First-principles data

crystal; space group; system; method; remark; result
Ti2TaNbC4; P2/c, #13; -; r²SCAN; -; formation energy -0.88 eV per atom
Ba3PtZrSe3S3; Cc, #9; -; r²SCAN; -; volume 28.4 Å³ per atom
Hf2Ta4Rh5Ir2Sb7 (21-3) surface; P1, #1; -; r²SCAN; may be polar; surface energy 1.77 J/m²
Nb4N5 (310) surface; I4/m, #87; -; r²SCAN; -; surface energy 1.40 J/m²
LiCdInO3; Imm2, #44; V_O; a hydrogen-like model (on r2SCAN's band mass); a hydrogen-like estimate; defect's donor level by HSE06, below the conduction-band bottom 0.01 eV
Ag3VSe4; P-43m; -; r²SCAN; -; volume 29.3 Å³ per atom
ThAl3; P6_3/mmc, #194; -; r²SCAN; -; "shear modulus 46 GPa; Young's modulus 117 GPa"
Mn6Ti2N7; P4/mmm, #123; -; r²SCAN; -; "density 5.97 g/cm³; energy above competing phases 29 meV/atom; cohesive energy 5.07 eV/atom; states at Fermi level 0.38 per eV per atom"
K4Ba10CuNb15O50; P2/m, #10; -; r²SCAN; -; net magnetic moment 0.00 μB per atom
CuInSi2P4; I-4; -; r²SCAN; -; net magnetic moment 0.00 μB per atom
LiSc7Ta4WC9F6; Cm, #8; -; r²SCAN; -; "density 7.18 g/cm³; energy above competing phases 9 meV/atom; cohesive energy 6.90 eV/atom; states at Fermi level 0.07 per eV per atom"
calcite-type iron(III) borate; -; -; r2SCAN+U; -; theoretical band gap 2.63 eV
GaSbTe; Pbam, #55; -; r2SCAN+D4; -; bulk modulus 19 GPa
InAs3O9; P6_3/m, #176; -; r²SCAN; -; "density 3.57 g/cm³; cohesive energy 4.16 eV/atom"
LaRu2SiC; Cmcm, #63; -; r²SCAN; -; "surface energy of the lowest termination of the easiest face 1.35 J/m²; work function of the lowest termination of the easiest face 2.31 eV"
Li3Bi3Te2O12; Ia-3d, #230; -; r²SCAN; -; "density 7.31 g/cm³; energy above competing phases -17 meV/atom; cohesive energy 4.04 eV/atom"